First-principles data

Rh₃Pt₄Zn₂ in No. 12 by DFT-r2SCAN -> absolute value of the spin moment μS at the Rh site (SOC included) 0.00 μ_B, total spin moment (SOC included) 0.00 μB per formula unit
K₃NaPu₂O₆ in No. 15 by DFT-r2SCAN -> absolute value of the spin moment μS at the Pu site (SOC included) 3.44 μ_B, total spin moment (SOC included) 7.71 μB per formula unit
CsNpGeI₆ in No. 5 by r2SCAN+U -> absolute value of the spin moment μS at the Np site (SOC included) 3.74 μ_B, total spin moment (SOC included) 3.89 μB per formula unit
NaNpVCl₆ in No. 163 by r2SCAN+U -> absolute value of the spin moment μS at the Np site (SOC included) 3.58 μ_B, absolute value of the spin moment μS at the V site (SOC included) 2.50 μ_B, total spin moment (SOC included) 6.87 μB per formula unit
SrMnNpO₅ in No. 2 by r2SCAN+U -> absolute value of the spin moment μS at the Mn site (SOC included) 3.92 μ_B, absolute value of the spin moment μS at the Np site (SOC included) 1.13 μ_B, total spin moment (SOC included) 5.93 μB per formula unit
Hf3NbZn4 in P4/mmm by DFT-r2SCAN -> absolute value of the spin moment μS at the Nb site (SOC included) 0.33 μ_B
CuAm₃GeS₇ in No. 173 by DFT-r2SCAN -> absolute value of the spin moment μS at the Cu site (SOC included) 0.14 μ_B, absolute value of the spin moment μS at the Am site (SOC included) 5.72 μ_B, total spin moment (SOC included) 17.51 μB per formula unit
UNiZn in No. 189 by DFT-r2SCAN -> absolute value of the spin moment μS at the U site (SOC included) 1.68 μ_B
Co₅Ir₂ in No. 12 by DFT-r2SCAN -> absolute value of the spin moment μS at the Co site (SOC included) 2.06 μ_B, absolute value of the spin moment μS at the Ir site (SOC included) 0.80 μ_B, total spin moment (SOC included) 11.43 μB per formula unit
InPu₂Br₆ in No. 162 by r2SCAN+U -> absolute value of the spin moment μS at the Pu site (SOC included) 5.04 μ_B, total spin moment (SOC included) 10.72 μB per formula unit
MnRhTe in No. 216 by DFT-r2SCAN -> absolute value of the spin moment μS at the Mn site (SOC included) 4.05 μ_B, total spin moment (SOC included) 4.11 μB per formula unit
PuB₂O₆ in No. 5 by r2SCAN+rVV10 -> absolute value of the spin moment μS at the Pu site (SOC included) 1.55 μ_B, total spin moment (SOC included) 1.90 μB per formula unit
CaMgPuN₃ in No. 11 by DFT-r2SCAN -> absolute value of the spin moment μS at the Pu site (SOC included) 2.82 μ_B, absolute value of the spin moment μS at the N site (SOC included) 0.18 μ_B, total spin moment (SOC included) 2.87 μB per formula unit
TiAg3Au12 in P4/mmm by DFT-r2SCAN -> absolute value of the spin moment μS at the Ti site (SOC included) 0.92 μ_B
Rb4NpPu3O8 in R-3m by DFT-r2SCAN -> absolute value of the spin moment μS at the Np site (SOC included) 3.17 μ_B, absolute value of the spin moment μS at the Pu site (SOC included) 4.22 μ_B
NaAcTc2O8 in I-4 by DFT-r2SCAN -> absolute value of the spin moment μS at the Tc site (SOC included) 0.41 μ_B